Task: estimate the RPBE result for the Σ21 (4-21)[11-2] symmetric tilt grain boundary in bcc Mo (remark: not checked against measurements).
Answer: work of separation 3.84 J/m²

Task: estimate the RPBE result for the fcc Cu(111) / 12 N atoms per nm² / fcc Cu(111) junction (listed from the bottom up, close-packed rows parallel, the two leads twinned) (remark: the same calculation in r2SCAN missed its lab check; an idealized interface; the parted faces rebuild; a lower structure may exist).
Answer: work of separation (at the weakest cut) 1.11 J/m²

Task: estimate the r²SCAN result for the Σ5 (310)[001] symmetric tilt grain boundary in bcc Ta (remark: not checked against measurements; may depend on the cell's size).
Answer: work of separation 4.27 J/m²

Q: What does r²SCAN give for the Σ17 (334)[1-10] symmetric tilt grain boundary in CsCl-type NiAl (remark: not checked against measurements; the cut leaves faces that lie above the crystal's plain ones)?
A: The work of separation is 3.58 J/m².

Task: estimate the GGA-PBEsol result for the Σ19 (116)[1-10] symmetric tilt grain boundary in CsCl-type RuAl (remark: not checked against measurements; may not be converged).
Answer: work of separation 4.06 J/m²

Q: What does GGA-PBEsol give for the Σ19 (331)[1-10] symmetric tilt grain boundary in rock-salt ZrN (remark: not checked against measurements)?
A: The work of separation is 3.43 J/m².

Q: What does GGA-PBEsol give for the metal-to-metal interface of fcc Rh(111) with an interfacial Cl dose of 7.1 × 10¹⁴ at/cm² (written from bottom to top, close-packed rows parallel, upper lead a twin of the lower) (remark: the same calculation in r2SCAN missed its lab check; an idealized interface)?
A: The work of separation (at the weakest cut) is 1.85 J/m².

Task: estimate the r²SCAN result for the [1$\bar{1}$0] symmetric tilt boundary Σ17(223) in Al (fcc) (remark: not checked against measurements).
Answer: work of separation 1.54 J/m²

Q: What does GGA-PBEsol give for the Σ73 (830)[001] symmetric tilt grain boundary in fcc Ir (remark: not checked against measurements)?
A: The work of separation is 5.09 J/m².

Q: What does RPBE give for a (10$\bar{1}$3) twin in MoP (WC prototype) (remark: not checked against measurements)?
A: The work of separation is 2.86 J/m².

Q: What does GGA-PBEsol give for the Σ9 (114)[1$\bar{1}$0] symmetrical tilt grain boundary of face-centred cubic Ag (remark: not checked against measurements; a lower structure may exist; may depend on the cell's size)?
A: The work of separation is 2.02 J/m².

Task: estimate the RPBE result for the (43-73) twin boundary in hcp Ru (remark: not checked against measurements; a lower structure may exist; may depend on the cell's size).
Answer: work of separation 4.32 J/m²

Q: What does RPBE give for the C11b WSi$_2$(110)/C11b WSi$_2$(110) interface containing 7.1 × 10¹⁴ Cl atoms/cm² (from bottom to top, no twist between close-packed directions) (remark: the same calculation in r2SCAN missed its lab check; an idealized interface; a small or negative work is unsure)?
A: The work of separation (at the weakest cut) is 0.00 J/m².

Q: What does GGA-PBEsol give for the TiSi$_2$(001)/F/TiSi$_2$(001) sandwich structure (C54 TiSi$_2$, 11.9 F atoms per nm²) (named from the bottom of the stack upward, close-packed rows mutually parallel, a and c taken as the shortest and longest axes) (remark: the same calculation in r2SCAN missed its lab check; an idealized interface; the parted faces rebuild; a lower structure may exist)?
A: The work of separation (at the weakest cut) is 0.48 J/m².

Task: estimate the HSE result for the Σ11 (113)[1-10] symmetric tilt grain boundary in diamond-cubic Ge (remark: not checked against measurements).
Answer: work of separation 2.04 J/m²

Q: What does RPBE give for the (30$\bar{3}$1) twin interface in WC with the WC-type structure (remark: not checked against measurements)?
A: The work of separation is 3.86 J/m².